Computed values

WC run on molybdenite (molybdenum(IV) sulfide) (P6₃/mmc, No. 194), 2 GPa (remark: doubtful: it includes the strain energy of another functional's geometry) finished: enthalpy difference with respect to the octahedral 1T structure = -274.2 meV/atom